Compound; Space group; Case; Functional; Remark; Result
Chevrel-phase YMo6S8; R-3, #148; cell and coordinates from the r²SCAN meta-GGA; HSE06 + Boltzmann transport with a constant relaxation time; "the same calculation in r2SCAN missed its lab check on Hall coefficients for a constant mean free path; so anisotropic that a polycrystal's value can lie far from the mean"; "ordinary low-field Hall coefficient RH for B ∥ a at 295 K (negative for electrons) 14.4 ×10⁻¹⁰ m³/C; ordinary weak-field Hall coefficient at 295 K with the field along the c axis (negative for electron-like carriers) 53.2 ×10⁻¹⁰ m³/C; ordinary ⟨RH⟩ (295 K, B → 0, orientation average) 27.4 ×10⁻¹⁰ m³/C"
OH- and NH-terminated β-Si3N4(0001) (6.0 OH/nm², 6.0 NH/nm²); -; "reaction O-H* + HfCl4 → O-HfCl3* + HCl at a full inhibitor layer of bis(dimethylamino)dimethylsilane (bound by SiMe2(NMe2)2 + H* → SiC4H12N* + C2H7N; 2.0 per nm²), A = 1.50 nm², P = 10 Pa"; transition-state theory on rev-vdW-DF2//r²SCAN+rVV10; "not checked against measurements; the slab has a lower form; with estimated vibrations"; "Arrhenius parameter Ea for the rate constant from the adsorbed state at 250 °C 1.48 eV; log10 of the first-order rate constant for reaction of the adsorbed species, in s⁻¹, at 250 °C -1.1; log10 of the backward rate constant (s⁻¹) at 250 °C 10.4; base-10 logarithm of the reactive sticking coefficient, 250 °C -12.8"
AlH3⁻ formation through loss of neutral PH3 in DEA to gaseous AlH3(PH3); -; -; CCSD(T)//ωB97X-D3(BJ); not checked against measurements; thermodynamic threshold energy at 0 K 0.18 eV
gas-phase dissociative electron attachment e⁻ + SiF3(NHMe) → SiF2(NHMe) + F⁻; -; -; PBE0-D3(BJ)//ωB97X-D3(BJ); not checked against measurements; thermodynamic threshold energy at 0 K 3.52 eV
cyclo[C(CHCH)CHCHCHCHCH]* → cyclo[C(CHCH)CCHCHCHCH]* + H* on Ru(10-15); -; -; optB88-vdW//rev-vdW-DF2; not checked against measurements; reaction energy relative to isolated adsorbed species, without coadsorbate interactions 0.01 eV
ZrO2 in the monoclinic P21/c phase, La substituting on 3.12% of cation sites and F on 1.56% of anion sites; -; 0 GPa, Zr31LaO63F quasirandom supercell, single configuration; r²SCAN; not checked against measurements; energy above the polar orthorhombic phase (Pca2_1) -42.5 meV per formula unit
CH3C(a) → CH3(a) + C(a), RuAl(100), Al termination; -; -; RPBE//rev-vdW-DF2; -; activation energy (Ea) relative to the adsorbed reactant state 1.18 eV
lanthanum-doped Al0.67Sc0.33N, hexagonal BN-like polymorph with planarity enforced, 8.33% cation-site doping; -; εxx = εyy = +2% referred to the wurtzite phase's (0001) plane, one SQS realization, Al28Sc16La4N48; HSE06 on r²SCAN+rVV10 geometries; not checked against measurements; "anion-aligned VBM shift from the wurtzite film 0.81 eV; E_CBM − E_CBM(wurtzite film), aligned at the anions -0.74 eV"
Hacac adsorbed on Sc/Si-terminated ScSi(010) (axes c < a < b); -; Hacac: acetylacetone (enol); detailed balance with unit sticking on r²SCAN+rVV10//rev-vdW-DF2; "the same calculation in rev-vdW-DF2 missed its lab check on binding energies; the program warned about an electronic state"; "log10 of the rate constant for desorption in s⁻¹ at 200 °C -12.0; log10 of the rate constant for desorption in s⁻¹ at 300 °C -6.6; log10 of the rate constant for desorption in s⁻¹ at 400 °C -2.9"
amorphous TiO2 with 4.1 OH/nm²; -; "H2O adsorbed on a full inhibitor layer of acetic acid (bound by AcOH + OH* → C2H3O2* + H2O; 4.1 per nm²), A = 1.46 nm², P = 10 Pa"; transition-state theory on HSE06-D3(BJ)//r²SCAN+rVV10; "r2SCAN+rVV10 missed its lab check on layers' densities and losses; includes a rearrangement of the surface; one patch of a glass that a learned potential made"; log10 θeq of the intact molecule at 250 °C, neglecting reactions -6.9
TiO2 (anatase, 8 f.u.) with In on 1 of the Ti sites and Cl on 1 of the O sites; -; lowest-energy configuration found, relaxed at zero stress, space group Cm, ideal anatase axes a ≤ b, single domain, clamped, 0 K; GGA-PBEsol; "the same calculation in r2SCAN+rVV10 missed its lab check; functionals give different forms of the anatase cell; functionals disagree on how polar it is; its symmetry isn't settled"; "differential permittivity along a averaged over fields from −1 to +1 MV/cm 33.7; dielectric polarisation induced along a by a 1 MV cm⁻¹ field 2.90 μC cm⁻²; energy storage density (ESD) for a field of 1 MV/cm parallel to a 1.42 J/cm³"
Si(100)-(2×1) with two H per dimer, one on each dimer atom; -; pyridine adsorbed, slab cell with a surface area of 1.18 nm²; transition-state theory on HSE06-D3(BJ)//r²SCAN+rVV10; not checked against measurements; log10[k_des,mol (s⁻¹)] at 150 °C 12.9